Simulation summary

Q: What does r2SCAN give for Ba2PtO4 (I4/mmm)?
A: The states at the Fermi level is 0.44 per eV per atom.